| Crystal | Symmetry | System | Functional | Volume [Å³/atom] |
|---|---|---|---|---|
| ZrSn<sub>2</sub>S<sub>4</sub>Se<sub>2</sub> | Cm | ε<sub>biax</sub> = +1.5% in the (010) plane | DFT (LDA) | 23.3 |